## WNb$_{4}$CN$_{4}$ [R3m, no. 160]
PET-OMat-S (machine-learned potential) results
shear modulus (Hill average): 96.65 GPa
Young's modulus (Hill average): 261.2 GPa
elastic constant C11: 410.8 GPa
elastic constant C12: 231.4 GPa
elastic constant C13: 241.2 GPa
elastic constant C33: 388.2 GPa

## Pb$_{2}$Cr$_{3}$Mo$_{3}$ [R32, no. 155]
PET-OMat-S (machine-learned potential) results
shear modulus (Hill average): 39.75 GPa
Young's modulus (Hill average): 107.1 GPa
elastic constant C11: 165.4 GPa
elastic constant C12: 113.0 GPa
elastic constant C13: 78.66 GPa
elastic constant C33: 182.7 GPa